DFT results

Calculations on cubic calcium metasilicate perovskite (-4.5% [001] uniaxial strain) with HSE06 yield a computed smallest valence-to-conduction band gap at the same k-point of 7.176 eV, a hole effective mass (harmonic mean over directions) of 0.867 m_0, an E_strained − E_unstrained of 19.61 meV per atom and a uniaxial stress (tension positive) of -15.96 GPa. With DSH, we obtain for Ba₂GeO₂S₂ in P2₁/m, monoclinic a computed bandgap of 4.92 eV. With HSE06, we obtain for Al₃Hf₃Pd₂ in P6̄2m, hexagonal (-1% [11̄00] uniaxial strain) a computed bandgap of 0.00 eV. Calculations on a sheet of GeBiSbTe4 with LDA (remark: doubtful) yield a conduction band minimum below the vacuum level of 5.13 eV. With WC+U, we obtain for Ag₂CrFS₂ in P3̄m1, trigonal (FM configuration) a maximum site-projected spin moment of 2.985 Bohr magnetons. With r2SCAN, we obtain for ScRuZn5 in P4/mmm an elastic stiffness coefficient c33 of 120.9 GPa, an elastic stiffness coefficient c44 of 35.72 GPa, a polycrystalline Poisson's ratio ν (Hill average) of 0.357, a longitudinal sound speed in the polycrystalline material of 4.445 km/s, a polycrystalline shear wave velocity of 2.093 km/s and an elastic Debye temperature θ_D of 274.9 K. Calculations on KCNS in Pbcm with HSE06@PBE yield a computed bandgap of 5.14 eV. With HSE06, we obtain for Ag₂GeNiSe₄ in I4̄, tetragonal (AFM stacking of FM (110) layers) (remark: doubtful) an atomic volume of 24.7 A^3/atom. With SevenNet-0 (machine-learned potential), we obtain for CuPSe₂Y₂ in I4̄m2, tetragonal (remark: doubtful: the cell is unstable against strain in DFT) an elastic stiffness coefficient c44 of 9.43 GPa, a polycrystalline Poisson's ratio ν (Hill average) of 0.412, a longitudinal sound speed in the polycrystalline material of 4.019 km/s, a polycrystalline shear wave velocity of 1.552 km/s and an elastic Debye temperature θ_D of 170.2 K. With MACE-MPA-0 (machine-learned potential), we obtain for Ag₂BePbSe₄ in I4̄, tetragonal a formation enthalpy of -0.30 eV atom⁻¹. With PBEsol+U, we obtain for Rb3NiO2 in P42/mnm (spins ferromagnetic) a computed bandgap of 1.29 eV. Calculations on XeF4 in I4/m with LDA yield a computed smallest valence-to-conduction band gap at the same k-point of 3.500 eV. With r2SCAN, we obtain for ordered In₀.₆Al₀.₄P₀.₆As₀.₄ in R3m, rhombohedral (-3.6% biaxial strain parallel to (0001), zero out-of-plane strain) a m_e* of 0.34 m_0. Calculations on Ba₂NbO₆Tl in R3̄, rhombohedral (+0.8% [0001] uniaxial strain) with PBEsol yield a m_e* of 0.37 m_0. With r2SCAN, we obtain for TaVO4 in Pmc21 a magnetization M of 0.33 Bohr magnetons per atom. With mTASK, we obtain for Mg2SnO4 in C2/m a hole effective mass (harmonic mean over directions) of 2.572 m_0 and a median energy of optical excitations of 12.57 eV. Calculations on C₆H₁₂Se₂ in P1̄, triclinic (2 GPa) with r2SCAN+D3(BJ) (remark: doubtful) yield a hole effective mass (harmonic mean over directions) of 3.311 m_0. With LDA, we obtain for CaLaAl4 in F-43m an average DOS within approximately ±0.2 eV of the Fermi level of 0.651 states/eV per atom. With r2SCAN, we obtain for CrNb₆ in C2/m, monoclinic an atomic volume of 17.1 A^3/atom. With HSE06+D3(BJ), we obtain for 6R-tantalum diselenide (1.5 GPa) an average DOS within approximately ±0.2 eV of the Fermi level of 0.424 states/eV per atom. Calculations on ZrO₂ (zirconium dioxide) in Pnma, orthorhombic (1.5 GPa) with PBEsol yield a lattice constant a of 6.470 Å, a unit-cell edge length b of 3.995 Å, a cell parameter along the c axis of 9.618 Å, a density of 3.292 g/cc, an avg. NN distance r_NN of 1.984 Å and a minimum first-shell distance around O of 1.942 Å. When ZrO2 (phase not stated) at ambient pressure is measured, the density is 5.8 g/cm³ (ceramic, 298 K). Calculations on CMoNTi in R3m, rhombohedral with HSE06 (remark: doubtful: it includes the strain energy of another functional's geometry) yield a formation enthalpy of -0.79 eV atom⁻¹. Calculations on InSc₂Zr in P4/mmm, tetragonal with r2SCAN yield a lattice constant a of 3.343 Å, a cell parameter along the c axis of 8.284 Å, a density of 5.308 g/cc and an avg. NN distance r_NN of 3.121 Å. With LDA, we obtain for Al₂O₇Ti₂ in Fd3̄m, cubic (remark: doubtful: it includes the strain energy of another functional's geometry) a formation enthalpy of -2.97 eV atom⁻¹.